Relaxed structures from a DFT study of one impact of a neutral 25 eV Ar atom on fluorinated monoclinic HfO2(-111), with 18.3 F per nm²; on a line that passes 1.02 Å from F 1.2 Å above the top and 1.97 Å from F 1.0 Å above the top

They can include metastable forms, forms that only their symmetry keeps from distorting, and reference structures, such as a clean host or a free molecule. Many lattices were held, and may come from another functional. Learned potentials proposed many of the starting structures, and made any amorphous part.

A slab after an impact (48 F, 36 Hf and 48 O atoms), relaxed in r2SCAN with the first 45 atoms held:
132
Lattice="11.8704 0 0 -4.9449 11.0328 0 0 0 24.8" pbc="T T F"
F 9.338 1.95 2.002
F 3.736 5.632 2
F -1.868 9.308 2
F 6.496 1.331 2.55
F 0.893 5.012 2.549
F 7.156 8.689 2.55
F 2.478 2.905 2.79
F 8.741 6.584 2.793
F 3.136 10.257 2.793
F -0.059 2.375 2.91
F 6.208 6.051 2.912
F 0.603 9.726 2.913
F 7.902 3.656 3.112
F 2.297 7.333 3.113
F -3.308 11.009 3.113
F 10.588 0.273 3.436
F 4.982 3.952 3.436
F -0.624 7.63 3.437
O 4.238 0.622 3.831
Hf 9.644 2.478 3.787
O -1.368 4.301 3.831
Hf 4.039 6.155 3.787
O 4.898 7.978 3.832
Hf -1.566 9.832 3.787
Hf 6.326 0.195 4.047
Hf 0.721 3.875 4.045
Hf 6.986 7.552 4.046
Hf 3.796 2.488 4.232
Hf -1.809 6.166 4.234
Hf 4.457 9.844 4.234
F 8.348 0.873 4.5
F 2.743 4.551 4.499
F -2.862 8.229 4.502
Hf 0.484 0.349 4.714
Hf 6.749 4.027 4.713
Hf 1.144 7.705 4.713
F 1.806 2.053 4.871
O 5.873 2.157 4.941
F 8.072 5.729 4.874
O 0.267 5.835 4.941
F 2.467 9.407 4.875
O 6.533 9.512 4.942
O -0.677 2.062 5.205
O 5.588 5.74 5.205
O -0.017 9.419 5.206
O 8.497 3.227 5.461
O 2.89 6.903 5.462
O -2.714 10.582 5.461
O 3.809 2.912 6.174
O -1.797 6.59 6.177
O 4.47 10.268 6.177
O 6.598 0.2 6.478
O 0.989 3.879 6.477
O 7.256 7.554 6.477
O 0.206 0.252 6.823
O 6.473 3.929 6.824
O 0.868 7.607 6.823
Hf 5.5 1.973 7.094
Hf -0.106 5.651 7.093
Hf 6.162 9.326 7.093
O 4.207 0.42 7.289
Hf -0.295 2.313 7.301
O -1.4 4.099 7.287
Hf 5.969 5.99 7.305
O 4.866 7.775 7.29
Hf 0.366 9.668 7.303
O 9.629 1.68 7.532
Hf 8.526 3.464 7.522
O 4.024 5.356 7.53
Hf 2.921 7.142 7.524
O -1.579 9.035 7.534
Hf -2.685 10.82 7.523
Hf 8.342 0.128 7.727
Hf 2.736 3.806 7.723
Hf -2.869 7.486 7.727
O 1.761 1.851 7.994
O 8.027 5.529 7.998
O 2.423 9.205 7.997
O 7.241 1.899 8.333
O 1.632 5.577 8.33
O -3.97 9.255 8.33
O 4.43 2.86 8.654
O -1.177 6.536 8.655
O 5.094 10.213 8.654
O -0.273 2.547 9.361
O 5.991 6.225 9.363
O 0.389 9.901 9.363
O 2.633 0.036 9.634
O 8.891 3.708 9.634
O 3.284 7.381 9.64
O 2.365 3.627 9.873
O -3.245 7.306 9.881
O 3.025 10.975 9.879
F 0.173 0.039 9.992
F 6.434 3.723 9.992
F 0.825 7.398 9.985
Hf 1.482 1.763 10.093
Hf 7.741 5.443 10.094
Hf 2.14 9.115 10.096
F 5.511 1.204 10.367
F -0.099 4.884 10.362
F 6.17 8.555 10.379
Hf 4.44 3.275 10.597
Hf -1.168 6.95 10.598
Hf 5.102 10.63 10.595
Hf 7.529 1.901 10.809
Hf 1.924 5.582 10.799
Hf -3.683 9.254 10.823
O 9.625 1.467 10.992
O 4.02 5.148 10.996
O -1.589 8.823 10.997
Hf -1.416 3.301 11.068
Hf 4.845 6.981 11.09
Hf -0.756 10.655 11.067
F 3.241 1.825 11.406
F -2.364 5.495 11.405
F 3.911 9.17 11.406
F 0.35 2.137 11.709
F 6.616 5.837 11.716
F 1.008 9.492 11.713
F 5.765 2.853 12.038
F 8.341 3.364 11.966
F 0.155 6.536 12.036
F 2.729 7.048 11.964
F 6.426 10.213 12.04
F -2.866 10.724 11.969
F 7.398 0.77 12.316
F 1.789 4.45 12.306
F 8.06 8.13 12.334
F 4.534 0.156 12.842
F -1.078 3.825 12.847
F 5.152 7.484 12.885
